Calculated properties

[GGA-PBEsol] AlBAs2 (#115) (remark: doubtful: the cell and its end members may not have kept one structure): energy of mixing from AlAs and BAs in the F-43m structure = 217.9 meV/atom